compound, system, method, remark, participation of the named motion in the band [%]
(101)-oriented alpha-cristobalite SiO2 with 4.9 Q3 Si-OH surface sites per nm², "band of the skeletal bend at C bonded to three C and Ru (mixed with the symmetric Ru-C stretch of C bonded to three C and Ru; C-C stretch of CH3 bonded to C; the 2nd highest in wavenumber of 4 such; one mode per cell) at the reacting site after the step O-H* + Ru(EtCp)(dmpd) → O-Ru(dmpd)* + EtCpH (dmpd = 2,4-dimethylpentadienyl), 1.6 nm² cell", r²SCAN+rVV10, the product may have lower forms, 35
β-Si3N4(0001) with 6.0 NH2/nm² and 6.0 NH/nm², "band of the Hf-N stretch of N bonded to two C and Hf (one mode per cell) at the reacting site before the step N-Hf(NH2)(NEtMe)2* + NH3 → N-Hf(NH2)2(NEtMe)* + HNEtMe (earlier: Hf(NEtMe)4 binds at N-H and loses NEtMe as HNEtMe, then NH3 replaces the grafted group's NEtMe with NH2, releasing HNEtMe), 1.5 nm² cell", r²SCAN+rVV10, "less sure, as it couples to atoms that were held", 27
hydroxylated monoclinic HfO2(-111) slab carrying 2.3 bridging and 2.3 terminal OH groups per square nanometer, "band of the bend of OH bonded to two Hf (one mode per cell) at the reacting site after the step OH* + MeSO3H → O3SMe* + H2O, 1.3 nm² cell", r²SCAN+rVV10, the product may have lower forms, 78